Computed values

Formula  Space group  Case  Method  Remark  Lowest optical phonon at the zone centre (negative if imaginary) [cm⁻¹]
SrCuMnGe2  #119  -  r2SCAN meta-GGA  -  75.24
Ba4Hf3TiO11  #99  -  MACE-MPA-0 (machine-learned potential)  -  78.38
Sc5In2N7  C2/m  C2/m order with 38% unlike pairs  PET-OMAD-S (machine-learned potential)  -  113.3
IrCu4Al2  #166  -  SevenNet-0 (machine-learned potential)  -  38.43
MoPtGe  #62  -  DFT (PBEsol)  -  72.67
Sr2In6Ga  #164  -  DFT (PBEsol)  -  31.20
Ir2NiCu2Al5  #8  -  MACE-MPA-0 (machine-learned potential)  -  84.42
Sc2Ta2BC2  #1  -  SevenNet-0 (machine-learned potential)  -  98.05
Na2LaReN4  I-4  -  PET-OMat-S (machine-learned potential)  -  106.6
Sr2AuAl  Amm2  -  DFT (PBEsol)  -  58.09
RbBaCl3  P4/mbm  -  PET-OMAD-S (machine-learned potential)  -  -42.15
LiSnNO  Pmmn  -  PET-OMAD-S (machine-learned potential)  -  113.0
ZrNb2C2  Immm  -  HSE06 hybrid DFT  -  174.3
FePt2Co  #47  -  r2SCAN meta-GGA  -  68.56
SnZn2SeS2  #12  -  PET-OMat-S (machine-learned potential)  -  -98.89
Hf5TaSiC3  #156  -  PET-OMat-S (machine-learned potential)  -  -39.55
palladium silicide (Pd2Si)  #225  -  DFT-LDA  -  199.9
Mg6O5Se  #12  -  MACE-MPA-0 (machine-learned potential)  -  -41.05
WMoO6  #160  -  PET-MAD-S 1.6 (machine-learned potential)  -  -51.62
Cs2SrS2O8  #166  -  DFT-LDA  -  -50.61
Ba2AgAuTe2F2  P-4m2  -  SevenNet-l3i5 (machine-learned potential)  -  -27.05
Ga3Te4  C2/m  -  PET-OMat-S (machine-learned potential)  -  30.74
SrCaCu4O6  #11  -  SevenNet-l3i5 (machine-learned potential)  -  57.19
CaCd2AsSb  #156  -  DFT (PBEsol)  -  53.98
CuBi2PbO6  R3  -  MACE-MPA-0 (machine-learned potential)  -  34.46
Cd2HgZnTe4  #6  -  MACE-MPA-0 (machine-learned potential)  -  23.33
Ti3MoN4  #166  -  GFN1-xTB (tight binding)  -  -158.3
MgCuAs  #109  -  MACE-MPA-0 (machine-learned potential)  -  48.82
Au2CoSn  #123  -  r2SCAN meta-GGA  doubtful: it relaxed to a cell whose proportions differ from the given one's by over 8%  20.55
CoPd3Ni  Cm  -  MACE-MPA-0 (machine-learned potential)  -  119.5
Sr2IrGe  #160  -  DFT-LDA  -  84.47
Na2Zn2BiAs  P-4m2  -  r2SCAN meta-GGA  -  43.54